First-principles data

Σ7 (321)[-111] symmetric tilt grain boundary in bcc Ta by RPBE (remark: not checked against measurements) -> interfacial work of separation 3.81 J/m²
Σ3 (111)[1-10] symmetric tilt grain boundary in rock-salt MgO by HSE06 hybrid DFT (remark: not checked against measurements) -> interfacial work of separation 4.07 J/m²
Σ97 (940)[001] symmetric tilt grain boundary in fcc Al by DFT (PBEsol) (remark: not checked against measurements) -> interfacial work of separation 1.80 J/m²
the (411) twin boundary in C11b WSi2 by r2SCAN meta-GGA (remark: not checked against measurements; the cut leaves faces that lie above the crystal's plain ones) -> interfacial work of separation 3.73 J/m²